DFT results

rocksalt thulium arsenide | r²SCAN | net magnetization 0.89 μ_B/atom
rhombohedral cesium terbium sulfide CsTbS2 (11-20) in R-3m, t_film = 4.1 Å | HSE | net magnetization 1.50 μ_B/atom
monoclinic iron cobalt silicide Fe8Co2Si (100) in C2/m, t_film = 13.7 Å | HISS | net magnetization 2.42 μ_B/atom
AlB2-type gadolinium diboride (11-20), t_film = 4.9 Å | HSE | net magnetization 2.32 μ_B/atom
FrCsMn2Br6 in P-6m2 | LDA+U+SOC (remark: not the ground state) | net magnetization 1.00 μ_B/atom
tetragonal CoPtNi2Al2 intermetallic in P4mm, (110) surface plane, t_film = 4.0 Å | SOGGA | net magnetization 0.19 μ_B/atom
Hf3VTe8 in R-3m, sheet, 2 layers | LDA (remark: doubtful) | net magnetization 0.12 μ_B/atom
tetragonal CrIr intermetallic in P4/mmm, (101) surface plane, t_film = 6.4 Å | PBEsol+SOC (remark: doubtful) | net magnetization 0.33 μ_B/atom
tetragonal Ta2WCo12 intermetallic in I4/m | GGA-PBEsol | net magnetization 0.68 μ_B/atom
orthorhombic vanadium oxydibromide in Immm, two-dimensional (2D) nanosheet, 2-layer slab | HISS | net magnetization 0.25 μ_B/atom
VNi5P in P4/mmm | HSE12 | net magnetization 0.30 μ_B/atom
tetragonal CrFe2Rh intermetallic in I4/mmm | BLYP+SOC (remark: doubtful: the run may have ended in a false, metastable or unconverged electronic or spin state) | net magnetization 0.00 μ_B/atom